Within DFT-PBEsol, a (010)-oriented Ti2Nb3N5 surface (C2/m, No. 12) (film thickness 4.3 Å) is found to have a calculated energy band gap of 0.0 eV.
Within DFT (LDA), Na2TiTeO6 (R-3, No. 148) is found to have a calculated energy band gap of 2.1 eV.